DFT results

r²SCAN with HSE06 band edges run on La3AgSiS7 (space group P6_3), cerium substituting for lanthanum (Ce_{La}), under the most favorable growth conditions for the defect finished: formation energy for E_F in the middle of the band gap = 0.02 eV
r²SCAN+rVV10 run on BaSrCa2S4 (space group Imma), (001) slab, S-terminated, with SrCa beneath, from the bulk band edges finished: ionization potential = 5.04 eV
PBE0 run on beta-silicon nitride (space group P6_3/m), oxygen-vacancy pair (O_{i}–v_{Si}) (remark: v_Si–O_i(+2) can rearrange into a lower defect; v_Si–O_i can rearrange into a lower defect) finished: (2+/3+) charge transition level above the VBM = 0.56 eV
r²SCAN+rVV10 with HSE06 band edges run on Mg4SnSe6 (space group Cc), missing selenium atom (v_{Se}), on the 4a site, fractional coordinates 0.12, 0.27, 0.29 (remark: further charges may be stable) finished: zero-phonon transition energy for electron capture by the q = +2 defect = 2.00 eV, relaxation energy E_rel (electron capture, initial charge +2) = 1.34 eV, mean phonon energy ħω for electron capture at q = +2 = 15 meV, lower limit of the Huang-Rhys parameter for electron capture at q = +2 = 92.3, classical activation energy for non-radiative electron capture by a centre of charge +2 = 0.08 eV, vertical emission energy for radiative electron capture by the +2 state = 0.66 eV
r²SCAN+rVV10 with HSE06 band edges run on Cd2GeSiAs4 (space group I-4), missing arsenic atom (v_{As}), under the most favorable growth conditions for the defect finished: formation energy for E_F in the middle of the band gap = 1.88 eV
r²SCAN+rVV10 with HSE06 band edges run on Al2BiSb (space group I-42d), missing bismuth atom (v_{Bi}) (remark: further charges may be stable) finished: zero-phonon transition energy for hole capture by the q = -3 defect = 0.64 eV, reorganisation energy λ for hole capture by a centre of charge -3 = 0.05 eV, photoluminescence peak energy for radiative recombination of a valence-band hole with the defect in charge state -3 = 0.59 eV, photoluminescence linewidth at 300 K for recombination of a valence-band hole with the defect in charge state -3 = 0.12 eV
DFT-r2SCAN run on PtSn4 (space group Ccce), (001) slab, terminated by 2 Sn, with Pt beneath finished: isotropic surface stress f (tensile positive) = 0.1 N/m
DFT-HSE06 run on diamond-cubic Ge (space group Fd-3m), Al on Ge's site next to C on Ge's site (remark: shallow levels aren't counted) finished: only stable charge state = -1 e
DFT-r2SCAN run on sinoite (disilicon dinitride oxide), hydrogen-vacancy pair (H_{i}–v_{Si}) (remark: v_Si–H_i(-3) may not be converged; the host may rearrange around v_Si(-2); v_Si can rearrange into a lower defect) finished: binding energy (energy released on pairing) for v_{Si}^2- + H_{i}^- → (v_{Si}–H_{i})^3- = 4.72 eV
r²SCAN+U+rVV10 run on Ge2VI6 (space group C2/m) finished: electron affinity E_EA of the free-standing monolayer = 3.28 eV, single-layer total magnetization = 3 μB per formula unit, geometric thickness of one layer (without vdW radii) = 3.58 Å, layer strain upon isolation from the bulk = 0.0 %, d_interlayer (bulk) = 6.89 Å, shortest interlayer contact = 4.16 Å
DFT-HSE06 run on α-Zn2V2O7 (space group C2/c), (001) surface, ending in Zn over O, from the bulk band edges finished: ionization potential = 7.85 eV
r²SCAN with HSE06 band edges run on Cd2GeSiP4 (space group I-4), chromium substituting for germanium (Cr_{Ge}) finished: unpaired electron count at charge +1 = 1, unpaired electron count at charge 0 = 2, unpaired electron count at charge -1 = 3, unpaired electron count at charge -2 = 4
r²SCAN with HSE06 band edges run on TiFeRuSi (space group F-43m), Ru vacancy, in the growth that favours it most (remark: further charges may be stable) finished: defect formation energy ΔH_D,q (q = -2, E_F = E_V) = 1.28 eV
DFT-r2SCAN run on potassium perbromate (space group Pnma), (100) slab, terminated by O (out of 3 O), with Br, 2 O (out of 3 O), K, O, O, K and 3 O beneath finished: surface energy = 0.24 J/m2
r²SCAN with HSE06 band edges run on SrCaZnP2 (space group Cmc2_1), promethium substituting for calcium (Pm_{Ca}), under the most favorable growth conditions for the defect finished: formation energy for E_F in the middle of the band gap = 0.37 eV
DFT-r2SCAN run on FexMn1−xPd (x = 0.25) (space group P4/mmm), disordered solid solution finished: formation energy = -0.39 eV atom⁻¹